According to r²SCAN+rVV10, MnScInTe3 (Cmcm) has a number of electrons in occupied 3d states per Mn atom of 5.5, a centroid of the occupied Mn 3d PDOS (E_VBM = 0) of -3.34 eV, a number of electrons in occupied 3d states per Sc atom of 1.7, a centroid of the occupied Sc 3d PDOS (E_VBM = 0) of -2.34 eV, a number of electrons in occupied 5s states per In atom of 1.9 and a centroid of the occupied In 5s PDOS (E_VBM = 0) of -3.58 eV.